DFT results

According to DD-r2SCAN, interstitial Pd in diamond cubic Si [Fd-3m] (in its lowest form at each charge) has a one third of the trace of the isotropic elastic dipole tensor, Tr(P)/3, in the 0 charge state (positive if the defect expands the lattice) of 4.8 eV.

According to RPBE, a Sb-for-Al substitution in B2 RuAl [Pm-3m, cubic] (remark: not checked against measurements) has a diagonal component of the isotropic elastic dipole tensor, P_11 = P_22 = P_33 (positive for lattice expansion) of 7.8 eV.

At the DFT-r2SCAN level, a vacancy of C in 3C-SiC [F-43m] (in its lowest form at each charge) (remark: not checked against measurements) shows a principal value of the isotropic elastic dipole tensor, P, for q = +2 and E_F = E_VBM (positive = expansive) of -0.1 eV.

According to DFT-r2SCAN, substitutional Ni in body-centered cubic Mo (remark: the same calculation in PBEsol missed its lab check) has a diagonal component of the isotropic elastic dipole tensor, P_11 = P_22 = P_33 (positive for lattice expansion) of -7.3 eV.

At the DFT-HSE06 level, interstitial Cr in Ge-I (lowest formation energy configuration for each q) shows a principal value of the isotropic elastic dipole tensor, P, for q = +1 and E_F = E_VBM (positive = expansive) of 6.1 eV.

At the DFT-r2SCAN level, substitutional Mn in W [Im-3m, cubic] (remark: the same calculation in PBEsol missed its lab check) shows a diagonal component of the isotropic elastic dipole tensor, P_11 = P_22 = P_33 (positive for lattice expansion) of -4.4 eV.

At the DFT-r2SCAN level, Se on Si's site in zinc-blende SiGe [F-43m] (an ordered alloy, in its lowest form at each charge) (remark: not checked against measurements) shows a principal value of the isotropic elastic dipole tensor, P, for q = +2 and E_F = E_VBM (positive = expansive) of 5.3 eV.

At the RPBE level, a Ga-for-Ta substitution in B1 TaC (remark: not checked against measurements) shows a diagonal component of the isotropic elastic dipole tensor, P_11 = P_22 = P_33 (positive for lattice expansion) of -0.8 eV.

According to DFT-HSE06, a B vacancy in c-BN (lowest formation energy configuration for each q) (remark: not checked against measurements) has a one third of the trace of the isotropic elastic dipole tensor, Tr(P)/3, in the 0 charge state (positive if the defect expands the lattice) of 3.4 eV.

At the DFT-r2SCAN level, an Ag-for-Zr substitution in rock salt ZrN (remark: not checked against measurements) shows a diagonal component of the isotropic elastic dipole tensor, P_11 = P_22 = P_33 (positive for lattice expansion) of 4.1 eV.

According to RPBE, Ga on Ni's site in B2 NiAl [Pm-3m] (remark: not checked against measurements) has a diagonal component of the isotropic elastic dipole tensor, P_11 = P_22 = P_33 (positive for lattice expansion) of 6.7 eV.

According to RPBE, substitutional Zr in face-centered cubic Pt (remark: the same calculation in PBEsol missed its lab check) has a diagonal component of the isotropic elastic dipole tensor, P_11 = P_22 = P_33 (positive for lattice expansion) of 6.2 eV.